DFT results

| Crystal | Space group | Case | Theory | Remark | Result |
|---|---|---|---|---|---|
| amorphous indium gallium zinc oxide with an atomic ratio of In:Ga:Zn = 3:2:1 | - | O atom (neighbours In at 2.11 Å (which has 6 O), In at 2.15 Å (5 O), In at 2.19 Å (6 O), Zn at 2.20 Å (5 O); 3.28 Å from the defect) at an O vacancy (charge +1; the missing O was bonded to 2 In and 2 Ga; nearest metals In at 2.1 Å, Ga at 2.3 Å, In at 2.3 Å, Ga at 2.4 Å and In at 3.0 Å) | r²SCAN | not checked against measurements; a learned potential made the glass; it may ionize in a larger cell; this form is never the stable one in HSE06 | ¹⁷O isotropic hfcc -66.4 MHz; principal ¹⁷O HFCC (smallest in magnitude) -60.1 MHz; intermediate-magnitude principal value of the ¹⁷O hyperfine tensor -60.7 MHz; largest-magnitude principal component of the oxygen-17 hyperfine interaction -78.3 MHz |
| the reaction cyclo[C(CH2CH3)(SiCl3)CHCHCHCH]* → (EtCp)* + SiCl3* on Ni/Si-terminated NiSi(111) | - | - | optB88-vdW//rev-vdW-DF2 | not checked against measurements | surface reaction energy ΔE, each adsorbate in its own cell -1.28 eV |
| rutile TiO2 | - | (111) film at -1% biaxial strain, space group C2/m, the ideal rutile cell's axes a ≤ b | r²SCAN+rVV10 | this method missed its lab check; r2SCAN+rVV10 missed a lab check of how strain shifts anatase's soft mode; undoped rutile TiO2 comes out much too soft | wavenumber of the soft transverse optical phonon polarised along a 84 cm-1; soft-mode wavenumber along b 84 cm-1; c-axis soft-mode frequency 84 cm-1; soft-mode share of the a-axis lattice permittivity 0.21; soft-mode fraction of the ionic dielectric constant along b 0.21; soft-mode share of the c-axis lattice permittivity 0.27 |
| amorphous In-Ga-Zn oxide (In:Ga:Zn = 3:1:1) | - | In atom (neighbours O at 2.03, 2.03, 2.14, 2.23 and 2.23 Å; nearest metal Ga at 3.05 Å; 2.49 Å from the defect) at an O vacancy (charge +2; the missing O was bonded to 2 In and 2 Zn; nearest metals Zn at 2.2 Å, In at 2.4 Å, In at 2.5 Å, Zn at 2.7 Å and Ga at 3.4 Å) | LAK on r²SCAN geometries | such values missed their lab check, which had only other elements; a learned potential made the glass | C_Q (e²qQ/h) of ¹¹⁵In -303 MHz; electric-field-gradient (EFG) asymmetry η 0.23 |
| gas-phase reaction Hf(MeCp)2Me(OMe) + NH3 → Hf(MeCp)Me(NH2)(OMe) + MeCpH | - | - | transition-state theory on PBE0-D3(BJ) | not checked against measurements; the barrier from the reactants' complex may be much higher | log10(k_obs/s⁻¹) under pseudo-first-order conditions, 100 Pa co-reactant, 200 °C -10.8; log10(k_obs/s⁻¹) under pseudo-first-order conditions, 100 Pa co-reactant, 300 °C -8.6; log10(k_obs/s⁻¹) under pseudo-first-order conditions, 100 Pa co-reactant, 400 °C -6.9 |
| α-cristobalite SiO2(101) with 4.9 single silanols per nm² | - | band of the rock of CH3 bonded to N (mixed with the antisymmetric deformation of CH3 bonded to N; the highest in wavenumber of 3 such; 2 modes per cell) at the reacting site after the step O-H* + HfCp(NMe2)3 → O-Hf(C5H5)(NMe2)2* + HNMe2, 1.6 nm² cell | r²SCAN+rVV10 | the product may have lower forms | contribution of the assigned motion to the band 63 % |
| F⁻ production by DEA to gas-phase SiF3(NH2) with SiF2(NH2) as the neutral fragment | - | - | B2GP-PLYP-D3(BJ)//ωB97X-D3(BJ) | not checked against measurements | minimum energy thermochemically required for the reaction at 0 K 3.61 eV |
| gaseous La(SH)3 | - | name: tris(sulfanyl)lanthanum | ωB97M-V//ωB97X-D3(BJ) | - | cation energy change on optimisation from the neutral molecule's geometry -1.18 eV; energy change on structural relaxation of the anion after vertical electron attachment -0.19 eV |
| the gas-phase dissociation Sn(SiH3)3⁻ → Sn(SiH3)2⁻ + SiH3 | - | - | ωB97M-V//ωB97X-D3(BJ) | not checked against measurements | reaction energy for dissociation at 0 K 2.68 eV |
| process CaF(g) + e⁻ → Ca(g) + F⁺(g) + 2e⁻ | - | - | r²SCAN-D4//ωB97X-D3(BJ) | not checked against measurements | minimum energy thermochemically required for the reaction at 0 K 23.42 eV |
| the reaction C2H4* + O* → CH2CH* + OH* on Rh(111) | - | - | rev-vdW-DF2 | this method missed its lab check | activation energy E_a (reference: reactants adsorbed separately) 1.38 eV |
| carborundum | F-43m | C vacancy at the Si core of the Lomer edge dislocation, Burgers vector 1/2⟨110⟩, line along ⟨110⟩, glide plane (001), core structure: 5/7 ring, one defect per 12.3 Å of line | r²SCAN | this method missed its lab check in Si; the crystal between the cell's cores is strongly sheared | E_b to the dislocation (E_b > 0 attractive), E_F − E_VBM = 0.34 eV 1.51 eV; E_b to the dislocation (E_b > 0 attractive), E_F − E_VBM = 1.66 eV 2.31 eV |
| platinum dialuminide | Fm-3m | chlorine diffusing interstitially, at the highest saddle for diffusion in three dimensions, Cl next to 2 Al and 2 Pt, host Al displaced off the lattice sites | r²SCAN | rough, from a coarse k-mesh | defect relaxation volume 24.0 Å3 |
| MoSi2-type Au2Al | I4/mmm | r2SCAN structure | r²SCAN | the lattice has imaginary phonons at 295 K in one or more functionals | Sharvin conductance per unit area through the (001) plane 0.585 ×10¹⁵ S/m²; Sharvin conductance per unit area through the (100) plane 0.726 ×10¹⁵ S/m²; Sharvin conductance per unit area through the (110) plane 0.730 ×10¹⁵ S/m²; Sharvin conductance per unit area through the (101) plane 0.704 ×10¹⁵ S/m²; Sharvin conductance per unit area through the (111) plane 0.721 ×10¹⁵ S/m² |
| the aqueous cleavage of the B-N bond of B(OH)2-NHBH2 (a cluster model of boron nitride) by HF2⁻ | - | 3 further explicit waters, etchant at 1 mol/L, associative path | PBE0-D3(BJ)/SMD//B3LYP-D4 | this method missed its lab check; in ωB97M-V/SMD it lies below a neighboring minimum, so is no barrier from that side | G(TS3, B-N breaking) − ΣG(isolated reactants) at 25 °C 62.0 kJ mol⁻¹ |
| elementary step *Al(CH3)3I + *MoO2I → *Al(CH3)2I + *MoO2(CH3)I on the Mo(110) surface | - | - | rev-vdW-DF2 | this method missed its lab check; an adsorbate has partly split; a pose with a barely broken bond is lower; a bond is so stretched that an adsorbate may be little more than its pieces; close to its periodic image, so may depend on the cell's size; the path may rise further; the barrier may be far too high, as the path may not begin at the reactant's lowest pose; only an estimate, as no saddle converged; a reactant or product has no intact minimum | activation energy E_a (reference: reactants adsorbed separately) 0.29 eV |
| V_O defect in the interface region of a-Al2O3 on a-In3GaZn2O8 | - | 6.6 Å into the amorphous In3GaZn2O8 from interface 2, total charge +2, reaction: H in the O vacancy + H on a nearby anion → the vacancy + H2 | r²SCAN + transition-state theory with a kT/h prefactor | one path at one site in one model; not checked against measurements | log10(k_forward [s⁻¹]), ZPE included, at 125 °C -2.2; log10(k_forward [s⁻¹]), ZPE included, at 400 °C 4.2 |
| gas-phase ion-pair formation e⁻ + iPr-amd → (CH3)2CHNC(CH3)N⁻ + iPr⁺ + e⁻ | - | parent molecule: the neutral radical of the N,N'-diisopropylacetamidinato ligand | ωB97M-V//ωB97X-D3(BJ) | not checked against measurements | minimum energy thermochemically required for the reaction at 0 K 8.51 eV |
| metal–ferroelectric–metal stack (P4mm PbTiO3 (001) film, RuAl (001) electrodes with Ru termination, short-circuited) | - | 17 cation planes thick, ending in TiO2, CsCl-type RuAl strained to fit the film, abrupt single-domain model | r²SCAN+rVV10 | this method missed its lab check; the electrode is strained by up to 8.0%; carriers spilled into the film in r2SCAN+rVV10, so barriers and fields reflect a pinned band edge, not the interface; includes any change in the interface's bonding | electron barrier with polarization pointing away from the electrode minus that with it pointing toward the electrode 0.95 eV; n-type SBH difference between polarization states (away from minus toward the electrode, scaled to large film thickness) 1.14 eV; screening length λ_eff 0.055 Å |
| aqueous Si(OSiH3)(SiH3)(OH)-SiH3 | - | before any attack on the bond shown by the dash | ωB97M-V/SMD//B3LYP-D4 | - | Wiberg bond index (WBI) for the Si-Si bond to the departing group 0.93; IAO partial charge of the central Si 1.07 e; IAO charge q(Si) of the leaving atom 0.34 e; orbital energy of the HOMO -9.190 eV; LUMO energy level (E_LUMO, potentially a diffuse state) 0.792 eV |
| amorphous HfO2 film on amorphous Al2O3 | - | Hf atom (bonded to 6 O at 2.02 to 2.54 Å; 2.1 Å from the defect's centre; 4.7 Å into the amorphous HfO2 from the interface) at an O vacancy (charge +1; spin moment 1 μB; 3.1 Å into the amorphous HfO2 from the interface) in a stack | HSE06 | one small model of the interface | IAO partial charge on Hf in the ground state 1.46 e |
| amorphous indium gallium zinc oxide with an atomic ratio of In:Ga:Zn = 5:1:6 | - | O atom (bonded to 2 In, 1 Ga and 1 Zn at 1.86 to 2.34 Å), defect-free, quenched sample 4 | r²SCAN with semicore states | such values missed their lab check; a learned potential made the glass | ¹⁷O quadrupolar coupling constant C_Q -3.08 MHz |
| the reaction 3 Pt(CH2CHCH2)2(g) + SiH2Cl2(g) → Pt3Si(s) + 3 CH3CHCH2(g) + 3/2 C2H4(g) + 3 C2H2(g) + 2 HCl(g) | - | - | CCSD(T) with measured sublimation enthalpies and rev-vdW-DF2's formation energy of the solid | - | Δ_rH(298 K) 0.78 eV |
| amorphous In-Zn-O with In:Zn = 5:1 | - | O atom (bonded to 3 In and 1 Zn; 3.49 Å from the defect) at an O vacancy (charge +2; the missing O was bonded to 4 In and 1 Zn; nearest metals Zn at 2.2 Å, In at 2.5 Å, In at 2.6 Å, In at 2.7 Å and In at 2.8 Å) | LAK on r²SCAN geometries | such values missed their lab check; a learned potential made the glass | ¹⁷O quadrupolar coupling constant C_Q -3.02 MHz |